Within r2SCAN, a Zn atom (neighbours O at 1.92, 1.98, 2.02 and 2.04 Å; nearest metal Ga at 2.89 Å; 4.64 Å from the defect) at an O vacancy holding two H (charge +1; as H2; the missing O was bonded to 3 Ga; nearest metals Ga at 1.9 Å, Ga at 2.4 Å, Ga at 2.8 Å, Ga at 3.0 Å and Ga at 3.2 Å) in amorphous 1:4:1 indium-gallium-zinc oxide (remark: a learned potential made the glass; this form is never the stable one in HSE06) is found to have an integrated s spin density within the atom's PAW sphere of 0.002 electrons, a p-orbital spin population in the atom's PAW sphere of 0.001 electrons and a net spin of d character in the atom's projector augmented-wave sphere of 0.001 electrons. the Al adatom on Al/Mo-terminated A15 Mo3Al(100) (most stable bulk-truncated termination) was studied in RPBE (remark: the same calculation in r2SCAN missed its lab check on pure metals' adatoms; this ideal face wouldn't be stable in equilibrium), where its migration energy barrier ΔE_m for the slower of two perpendicular axes in the surface plane equals 1.19 eV and its hopping barrier in the faster of two perpendicular in-plane directions equals 1.04 eV. Within optB88-vdW//r2SCAN+rVV10, MoCl5 adsorbed on a full inhibitor layer of benzenethiol (bound by PhSH + OH* → C6H5S* + H2O; 2.7 per nm²), less one molecule per cell, on amorphous Al2O3 surface with an OH density of 7.2 nm⁻² (slab cell with a surface area of 1.11 nm²) (remark: not checked against measurements; one patch of a glass that a learned potential made; the slab has a lower form) is found to have an adsorption energy of the intact molecule, negative when bound of -1.83 eV. The reaction N-H* + MoO2Cl2 → N-MoOCl2(OH)* on AlN(0001) with θ(NH2) = 0.75 and θ(NH3) = 0.25 per top-layer Al atom (surface cell area 1.00 nm², p = 10 Pa) was studied in transition-state theory on r2SCAN+rVV10 (remark: this method missed its lab check on sticking probabilities; a higher saddle may lie on the way; includes a surface proton's move; other bonds change too; the polar slab has an unscreened field; the product can fall back, so it assumes a further step that takes 1 s; with estimated vibrations), where its log10(net TOF / s⁻¹) at 150 °C, without competing reactions equals -2.7, its log10(net TOF / s⁻¹) at 250 °C, without competing reactions equals -5.1, its log10(net TOF / s⁻¹) at 350 °C, without competing reactions equals -6.7 and its log10(net TOF / s⁻¹) at 450 °C, without competing reactions equals -7.8.